Calculated properties

Within r2SCAN ΔSCF on HSE06 geometries, an O atom (bonded to 1 Al at 1.88 Å, 1 Ga at 1.90 Å and 2 Zn at 2.01 to 2.06 Å; 0.2 Å into the amorphous Al2O3 from the interface) in a stack of amorphous Al2O3 on an amorphous InGaZn4O7 substrate (remark: atoms' shifts narrowly missed their lab check; one small model of the interface) is found to have a ΔEB(O 1s) referenced to the average line position inside the a-Al2O3 layer of 0.37 eV.
An O atom (neighbours Zn at 1.99 Å (which has 4 O), Zn at 2.07 Å (3 O), In at 2.11 Å (5 O), In at 2.22 Å (6 O); 3.22 Å from the defect) at an O vacancy (charge 0; the missing O was bonded to 4 Zn; nearest metals Zn at 1.6 Å, Zn at 1.7 Å, Zn at 1.8 Å, Zn at 1.8 Å and Ga at 3.5 Å) in amorphous indium gallium zinc oxide with an atomic ratio of In:Ga:Zn = 1:1:4 was studied in r2SCAN ΔSCF (remark: not checked against measurements; a learned potential made the glass), where its ΔBE(O 1s) relative to the O mean in the defect-free film equals 0.05 eV.
An O atom (bonded to 3 Si at 1.76 to 1.81 Å; 2.4 Å from the defect's centre; 0.3 Å into the Si from the interface) at interstitial H (charge +1; 0.1 Å into the amorphous SiO2 from the interface) in a stack of SiO2 on Si(110) was studied in r2SCAN ΔSCF on HSE06 geometries (remark: atoms' shifts narrowly missed their lab check; one small model of the interface; atoms move off their sites; includes this model's interface dipole), where its O 1s XPS peak shift toward higher binding energy from the average position inside the amorphous SiO2 before the defect is introduced equals 1.22 eV.
Within PBEsol ΔSCF on r2SCAN+rVV10 geometries, an O atom (in HO2; bonded to H and O, and to Hf of the surface; donating an H bond to O) of reacted H2O2 (split into HO2 (on Hf) and H (on O)) on bare, unpassivated (001) surface of the monoclinic polymorph of HfO2 (surface concentration Γ = 0.95 nm⁻²) (remark: not checked against measurements; the surface is metastable, as it has a lower form; other products may be lower; less sure, as electrons probably drifted into a level that the hole pulls down) is found to have an O 1s core-level shift with respect to O bound to H and another O in gaseous H2O2 of -1.77 eV.